Computed values

Calculations on C1 F1 O3 Rb2 Tl1 in P2_1/m, No. 11 with HSE06 (remark: doubtful: the cell and its end members may not have kept one structure) yield an energy of mixing from Tl3CO3F and Rb3CO3F in the P63/m structure of -15.26 meV/atom.